DFT results

According to optB88-vdW//r²SCAN+rVV10, (2,4-dimethylpentadienyl)(ethylcyclopentadienyl)ruthenium adsorbed on methylated amorphous SiO2 (a model of SiOCH), with 2.8 Si-CH3 and 1.4 OH per nm² (1.45 nm² cell) (remark: not checked against measurements; one patch of a glass that a learned potential made; the slab may have a lower form) has a molecular E_ads, negative for exothermic adsorption of -1.19 eV.